Simulation summary

We ran kinetic Monte Carlo on r2SCAN (VASP) on the oxygen left on a one-atom-thick platinum overlayer on the (0001) face of ruthenium by an exposure of 1000 L to O₂ at 250 K and found that its O adatom coverage is 0.00 ML.

When O on W(110) exposed to 1.35 L O₂ at 350 K is calculated with kinetic Monte Carlo on BEEF-vdW (VASP), the O adatom coverage is 0.30 ML.

When O/Rh(111) (ε = -2%, 10 L O₂ dosed at 450 K) is calculated with kinetic Monte Carlo on r2SCAN (our DFT code), the O adatom coverage is 0.24 ML.

When oxygen on Ru(0001), after 3 L of O2 at 350 K is calculated with kinetic Monte Carlo on BEEF-vdW (VASP), the O adatom coverage is 0.46 ML.

When oxygen on a monolayer of Mo on W(110), after 150 L of O2 at 400 K is calculated with kinetic Monte Carlo on r2SCAN (VASP), the O adatom coverage is 0.85 ML.

We ran kinetic Monte Carlo on the mean of r2SCAN and BEEF-vdW on O on Mo(110) exposed to 30 L O₂ at 200 K and found that its O adatom coverage is 0.98 ML.

We ran kinetic Monte Carlo on PET-MAD (a learned potential) on the oxygen left on a one-atom-thick rhodium overlayer on the (0001) face of ruthenium by an exposure of 10 L to O₂ at 450 K and found that its O adatom coverage is 0.64 ML.

When O on Os(0001) exposed to 7 L O₂ at 400 K is calculated with kinetic Monte Carlo on BEEF-vdW (VASP), the O adatom coverage is 0.55 ML.

We ran kinetic Monte Carlo on the mean of r2SCAN and BEEF-vdW on O on V(110) exposed to 100 L O₂ at 350 K (remark: a bulk oxide is more stable) and found that its O adatom coverage is 1 ML.